Calculated properties

the gas-phase dissociation Zr(tBu)(OMe)3 → Zr(tBu)(OMe)2 + OCH3
functional: ωB97M-V//ωB97X-D3(BJ)
remark: not checked against measurements
bond dissociation energy at 0 K: 5.05 eV

gas-phase dissociation PCl2(hmds) → PCl(hmds) + Cl, hmds: bis(trimethylsilyl)amido
functional: r2SCAN-D4//ωB97X-D3(BJ)
remark: not checked against measurements
bond dissociation energy at 0 K: 3.31 eV

gas-phase dissociation Sc(vinyl)3 → Sc(vinyl)2 + C2H3
functional: PBE0-D3(BJ)//ωB97X-D3(BJ)
remark: not checked against measurements
bond dissociation energy at 0 K: 3.47 eV

loss of isopropyl from gas-phase Nb(iPr)Cl4 to give NbCl4
functional: B2GP-PLYP-D3(BJ)//ωB97X-D3(BJ)
remark: not checked against measurements
bond dissociation energy at 0 K: 1.57 eV

the gas-phase dissociation SeH(NEt2) → SeH + NEt2
functional: CCSD(T)//ωB97X-D3(BJ)
remark: not checked against measurements
bond dissociation energy at 0 K: 2.03 eV

gas-phase removal of the pyridine ligand from Ru(CO)4(py) to give bare Ru(CO)4, py: pyridine
functional: B2GP-PLYP-D3(BJ)//ωB97X-D3(BJ)
remark: not checked against measurements
bond dissociation energy at 0 K: 1.18 eV

gas-phase dissociation LaCl2(OtBu) → LaCl(OtBu) + Cl
functional: r2SCAN-D4//ωB97X-D3(BJ)
remark: not checked against measurements
bond dissociation energy at 0 K: 5.25 eV

gas-phase dissociation CoCp(C2Me2) → Co(C2Me2) + Cp, C2Me2: 2-butyne
functional: PBE0-D3(BJ)//ωB97X-D3(BJ)
remark: not checked against measurements; a ground state's spin is unsure
bond dissociation energy at 0 K: 4.03 eV

gas-phase dissociation Mo(acac) → Mo + acac, acac: acetylacetonato
functional: CCSD(T)//ωB97X-D3(BJ)
remark: not checked against measurements; a ground state's spin is unsure
bond dissociation energy at 0 K: 3.14 eV

gas-phase dissociation MgH(NEt2) → MgH + NEt2
functional: B2GP-PLYP-D3(BJ)//ωB97X-D3(BJ)
remark: not checked against measurements
bond dissociation energy at 0 K: 3.07 eV

gas-phase dissociation IrCp(CO)(thf) → Ir(CO)(thf) + Cp, thf: tetrahydrofuran
functional: PBE0-D3(BJ)//ωB97X-D3(BJ)
remark: not checked against measurements
bond dissociation energy at 0 K: 2.85 eV

gas-phase dissociation ScCl2(NHtBu) → ScCl(NHtBu) + Cl
functional: CCSD(T)//ωB97X-D3(BJ)
remark: not checked against measurements
bond dissociation energy at 0 K: 5.43 eV

the gas-phase dissociation Nb(NtBu)(OH) → Nb(OH) + NtBu
functional: CCSD(T)//ωB97X-D3(BJ)
remark: not checked against measurements; a ground state's spin is unsure
bond dissociation energy at 0 K: 5.64 eV

gas-phase dissociation VCl3(NHMe) → VCl2(NHMe) + Cl
functional: CCSD(T)//ωB97X-D3(BJ)
remark: not checked against measurements; some of this molecule's thresholds have a large triples correction
bond dissociation energy at 0 K: 3.61 eV

the gas-phase dissociation OsOF4 → OsOF3 + F
functional: CCSD(T)//ωB97X-D3(BJ)
remark: not checked against measurements; some of this molecule's thresholds have a large triples correction
bond dissociation energy at 0 K: 3.61 eV

gas-phase dissociation Sc(NMe2)2(OH) → Sc(NMe2)2 + OH
functional: r2SCAN-D4//ωB97X-D3(BJ)
remark: not checked against measurements
bond dissociation energy at 0 K: 5.40 eV